Relaxed structures from a DFT study of these cases:
- the N-O pair (interstitial N and interstitial O) in Co (Fm-3m); 108-site supercell
- interstitial N in Co (Fm-3m); 108-site supercell
- interstitial O in Co (Fm-3m); 108-site supercell

They can include metastable forms, forms that only their symmetry keeps from distorting, and reference structures, such as a clean host or a free molecule. Many lattices were held, and may come from another functional. Learned potentials proposed many of the starting structures, and made any amorphous part.

A supercell with interstitial N and interstitial O (108 Co, 1 N and 1 O atoms, net moment 191.7 μB), relaxed in r2SCAN:
110
Lattice="0 -10.5386 0 -10.5386 0 0 0 0 -10.5386" pbc="T T T"
Co -8.81 -10.532 -8.782
Co -1.729 -10.532 -8.782
Co -5.269 -10.36 -8.782
Co -7.08 -8.788 -8.782
Co -3.459 -8.788 -8.782
Co 0 -8.787 -8.782
Co -5.269 -7.252 -8.782
Co -8.813 -7.045 -8.782
Co -1.726 -7.045 -8.782
Co -7.199 -5.284 -8.782
O -5.269 -5.329 -8.782
Co -3.339 -5.284 -8.782
Co 0 -5.275 -8.782
Co -8.806 -3.503 -8.782
Co -5.269 -3.483 -8.782
Co -1.733 -3.503 -8.782
Co -7.147 -1.735 -8.782
N -5.269 -1.683 -8.782
Co -3.392 -1.735 -8.782
Co 0 -1.747 -8.782
Co -7.057 -10.518 -6.995
Co -3.482 -10.518 -6.995
Co 0 -10.537 -7.012
Co -8.798 -8.786 -7.013
Co -5.269 -8.788 -6.972
Co -1.74 -8.786 -7.013
Co -7.055 -7.053 -6.996
Co -3.483 -7.053 -6.996
Co 0 -7.031 -7.011
Co -8.803 -5.272 -7.003
Co -1.736 -5.272 -7.003
Co -7.067 -3.511 -6.985
Co -3.472 -3.511 -6.985
Co 0 -3.509 -7.015
Co -8.8 -1.752 -7.01
Co -1.739 -1.752 -7.01
Co -5.269 -5.284 -6.852
Co -5.269 -1.735 -6.905
Co -8.793 -10.537 -5.258
Co -1.745 -10.537 -5.258
Co -7.039 -8.786 -5.253
Co -3.5 -8.786 -5.253
Co 0 -8.781 -5.258
Co -8.793 -7.027 -5.258
Co -1.745 -7.027 -5.258
Co 0 -5.266 -5.255
Co -8.793 -3.508 -5.259
Co -1.746 -3.508 -5.259
Co -7.041 -1.752 -5.252
Co -3.497 -1.752 -5.252
Co 0 -1.753 -5.257
Co -5.269 -10.532 -5.241
Co -5.269 -7.045 -5.239
Co -7.049 -5.272 -5.248
Co -3.49 -5.272 -5.248
Co -5.269 -3.503 -5.245
Co -7.039 -10.537 -3.513
Co -3.5 -10.537 -3.513
Co 0 -10.533 -3.513
Co -8.793 -8.781 -3.513
Co -5.269 -8.787 -3.513
Co -1.746 -8.781 -3.513
Co -7.04 -7.031 -3.513
Co -3.498 -7.031 -3.513
Co 0 -7.025 -3.513
Co -8.796 -5.266 -3.513
Co -5.269 -5.275 -3.513
Co -1.743 -5.266 -3.513
Co -7.036 -3.509 -3.513
Co -3.502 -3.509 -3.513
Co 0 -3.508 -3.513
Co -8.794 -1.753 -3.513
Co -1.744 -1.753 -3.513
Co -5.269 -1.747 -3.513
Co -8.793 -10.537 -1.768
Co -5.269 -10.532 -1.784
Co -1.745 -10.537 -1.768
Co -7.039 -8.786 -1.773
Co -3.5 -8.786 -1.773
Co 0 -8.781 -1.767
Co -8.793 -7.027 -1.768
Co -5.269 -7.045 -1.787
Co -1.745 -7.027 -1.768
Co -7.049 -5.272 -1.777
Co -3.49 -5.272 -1.777
Co 0 -5.266 -1.77
Co -8.793 -3.508 -1.767
Co -5.269 -3.503 -1.78
Co -1.746 -3.508 -1.767
Co -7.041 -1.752 -1.774
Co -3.497 -1.752 -1.774
Co 0 -1.753 -1.769
Co -5.269 -5.284 -0.173
Co -5.269 -8.788 -0.054
Co -5.269 -1.735 -0.121
Co -7.057 -10.518 -0.031
Co -3.482 -10.518 -0.031
Co 0 -10.537 -0.013
Co -8.798 -8.786 -0.013
Co -1.74 -8.786 -0.013
Co -7.055 -7.053 -0.03
Co -3.483 -7.053 -0.03
Co 0 -7.031 -0.015
Co -8.803 -5.272 -0.023
Co -1.736 -5.272 -0.023
Co -7.067 -3.511 -0.041
Co -3.472 -3.511 -0.041
Co 0 -3.509 -0.011
Co -8.8 -1.752 -0.015
Co -1.739 -1.752 -0.015

A supercell with interstitial N and interstitial O (108 Co, 1 N and 1 O atoms, net moment 192.3 μB), relaxed in r2SCAN:
110
Lattice="0 -10.5386 0 -10.5386 0 0 0 0 -10.5386" pbc="T T T"
Co -3.503 -8.77 -8.957
Co -8.795 -10.536 -8.79
Co -5.303 -10.426 -8.816
Co -10.521 -8.773 -8.803
Co -7.06 -8.765 -8.803
Co -8.794 -7.016 -8.79
Co -5.295 -7.005 -8.808
Co -1.728 -7.004 -8.804
Co -10.532 -5.271 -8.788
Co -7.044 -5.275 -8.789
Co -3.505 -5.263 -8.804
Co -5.281 -3.624 -8.793
Co -8.794 -3.525 -8.789
Co -1.737 -3.524 -8.79
Co -10.531 -1.765 -8.789
Co -7.143 -1.763 -8.781
Co -3.394 -1.77 -8.799
N -5.27 -1.749 -8.782
Co -1.719 -0.014 -8.807
Co -7.067 -10.537 -7.003
Co -8.789 -8.777 -7.021
Co -5.444 -8.77 -7.015
O -3.513 -8.779 -7.026
Co -1.588 -8.782 -7.026
Co -10.522 -7.005 -7.019
Co -7.05 -7.005 -7.021
Co -3.509 -6.854 -7.021
Co -8.786 -5.263 -7.022
Co -5.292 -5.263 -7.018
Co -1.732 -5.256 -7.023
Co -10.524 -3.52 -7.021
Co -7.056 -3.532 -7.005
Co -3.492 -3.534 -7.005
Co -8.795 -1.771 -7.014
Co -1.719 -1.779 -7.014
Co -3.477 -0.159 -6.99
Co -10.52 -0.019 -7.02
Co -5.286 -1.77 -6.907
Co -8.786 -7.017 -5.258
Co -10.533 -5.266 -5.26
Co -7.035 -5.267 -5.258
Co -8.786 -3.518 -5.256
Co -1.743 -3.517 -5.256
Co -10.53 -1.765 -5.252
Co -7.045 -1.763 -5.251
Co -8.788 -0.006 -5.255
Co -10.523 -8.779 -5.248
Co -7.048 -8.778 -5.242
Co -5.291 -7.004 -5.24
Co -1.734 -7.004 -5.247
Co -3.511 -5.256 -5.245
Co -5.277 -3.524 -5.249
Co -3.501 -1.779 -5.232
Co -5.294 -0.014 -5.232
Co -1.726 -0.023 -5.239
Co -3.513 -8.782 -5.1
Co -10.53 -10.537 -3.504
Co -8.787 -8.778 -3.501
Co -5.29 -8.773 -3.496
Co -1.735 -8.779 -3.497
Co -10.533 -7.018 -3.508
Co -7.039 -7.018 -3.506
Co -3.507 -7.005 -3.497
Co -8.785 -5.266 -3.507
Co -5.275 -5.271 -3.506
Co -1.748 -5.266 -3.507
Co -10.533 -3.52 -3.507
Co -7.035 -3.518 -3.506
Co -3.508 -3.52 -3.498
Co -8.79 -1.762 -3.506
Co -5.276 -1.765 -3.505
Co -1.739 -1.765 -3.504
Co -7.039 -0.002 -3.505
Co -3.507 -0.019 -3.495
Co -5.277 -10.536 -1.769
Co -10.527 -8.778 -1.761
Co -7.043 -8.778 -1.763
Co -3.508 -8.777 -1.763
Co -8.787 -7.016 -1.761
Co -5.278 -7.016 -1.768
Co -1.745 -7.017 -1.761
Co -10.533 -5.266 -1.76
Co -7.034 -5.268 -1.761
Co -3.509 -5.263 -1.76
Co -8.786 -3.515 -1.76
Co -5.276 -3.525 -1.768
Co -1.743 -3.518 -1.76
Co -10.532 -1.762 -1.764
Co -7.038 -1.762 -1.765
Co -3.502 -1.771 -1.769
Co -8.786 -0.005 -1.761
Co -1.742 -0.006 -1.763
Co -5.268 -1.763 -0.117
Co -7.052 -10.522 -0.026
Co -3.491 -10.537 -0.041
Co -8.788 -8.778 -0.017
Co -5.29 -8.765 -0.035
Co -1.729 -8.778 -0.023
Co -10.532 -7.018 -0.014
Co -7.04 -7.02 -0.014
Co -3.508 -7.005 -0.024
Co -8.787 -5.268 -0.009
Co -5.276 -5.275 -0.018
Co -1.745 -5.267 -0.01
Co -10.532 -3.518 -0.009
Co -7.049 -3.532 -0.023
Co -3.492 -3.532 -0.03
Co -8.791 -1.762 -0.012
Co -1.738 -1.763 -0.019
Co -10.53 -0.002 -0.013

A supercell with interstitial N and interstitial O (108 Co, 1 N and 1 O atoms, net moment 192.2 μB), relaxed in r2SCAN:
110
Lattice="0 -10.5386 0 -10.5386 0 0 0 0 -10.5386" pbc="T T T"
Co -7.162 -1.756 -8.989
Co -8.818 -10.502 -8.81
Co -1.742 -10.518 -8.786
Co -5.258 -10.419 -8.793
Co -7.035 -8.757 -8.801
Co -3.499 -8.767 -8.783
Co -0.007 -8.765 -8.788
Co -8.797 -7.026 -8.791
Co -5.262 -7.026 -8.789
Co -1.751 -7.026 -8.787
Co -7.035 -5.294 -8.801
Co -3.499 -5.285 -8.783
Co -0.007 -5.287 -8.788
Co -5.258 -3.633 -8.793
Co -8.818 -3.55 -8.81
Co -1.742 -3.533 -8.786
N -5.238 -1.756 -8.813
Co -3.379 -1.756 -8.79
Co -0.017 -1.756 -8.806
Co -3.471 -10.494 -7
Co -0.015 -10.513 -7.022
Co -7.039 -10.363 -7.012
Co -8.804 -8.762 -7.025
Co -5.25 -8.757 -7.016
Co -1.748 -8.763 -7.02
Co -7.029 -7.026 -7.022
Co -3.497 -7.026 -7.018
Co -0.008 -7.026 -7.019
Co -8.804 -5.29 -7.025
Co -5.25 -5.294 -7.016
Co -1.748 -5.289 -7.02
Co -7.039 -3.688 -7.012
Co -3.471 -3.558 -7
Co -0.015 -3.539 -7.022
Co -8.952 -1.756 -7.028
O -7.033 -1.756 -7.018
Co -1.741 -1.756 -7.009
Co -5.062 -1.756 -6.889
Co -1.745 -10.523 -5.253
Co -3.499 -8.768 -5.255
Co -0.002 -8.771 -5.261
Co -8.79 -7.026 -5.262
Co -5.26 -7.026 -5.254
Co -1.751 -7.026 -5.256
Co -3.499 -5.284 -5.255
Co -0.002 -5.28 -5.261
Co -1.745 -3.529 -5.253
Co -8.806 -10.515 -5.246
Co -5.241 -10.502 -5.234
Co -7.026 -8.762 -5.247
Co -7.026 -5.29 -5.247
Co -8.806 -3.537 -5.246
Co -5.241 -3.55 -5.234
Co -3.457 -1.756 -5.209
Co -0.013 -1.756 -5.242
Co -7.023 -1.756 -5.099
Co -7.029 -10.513 -3.498
Co -3.499 -10.523 -3.5
Co -0.006 -10.525 -3.507
Co -8.79 -8.771 -3.51
Co -5.263 -8.765 -3.505
Co -1.753 -8.772 -3.505
Co -7.032 -7.026 -3.505
Co -3.503 -7.026 -3.504
Co -0.005 -7.026 -3.508
Co -8.79 -5.28 -3.51
Co -5.263 -5.287 -3.505
Co -1.753 -5.279 -3.505
Co -7.029 -3.539 -3.498
Co -3.499 -3.528 -3.5
Co -0.006 -3.527 -3.507
Co -8.809 -1.756 -3.5
Co -5.245 -1.756 -3.496
Co -1.742 -1.756 -3.495
Co -8.798 -10.523 -1.768
Co -5.265 -10.518 -1.771
Co -1.754 -10.526 -1.759
Co -7.031 -8.763 -1.765
Co -3.509 -8.772 -1.755
Co -0.008 -8.772 -1.76
Co -8.795 -7.026 -1.762
Co -5.265 -7.026 -1.762
Co -1.758 -7.026 -1.755
Co -7.031 -5.289 -1.765
Co -3.509 -5.279 -1.755
Co -0.008 -5.279 -1.76
Co -8.798 -3.529 -1.768
Co -5.265 -3.533 -1.771
Co -1.754 -3.526 -1.759
Co -7.043 -1.756 -1.772
Co -3.492 -1.756 -1.767
Co -0.018 -1.756 -1.771
Co -8.842 -1.756 -0.056
Co -5.261 -1.756 -0.134
Co -7.051 -10.494 -0.042
Co -3.489 -10.515 -0.023
Co -0.013 -10.523 -0.014
Co -8.796 -8.768 -0.013
Co -5.268 -8.767 -0.014
Co -1.758 -8.772 -0.004
Co -7.033 -7.026 -0.016
Co -3.509 -7.026 -0.004
Co -0.009 -7.026 -0.01
Co -8.796 -5.284 -0.013
Co -5.268 -5.285 -0.014
Co -1.758 -5.279 -0.004
Co -7.051 -3.558 -0.042
Co -3.489 -3.536 -0.023
Co -0.013 -3.528 -0.014
Co -1.745 -1.756 -0.021
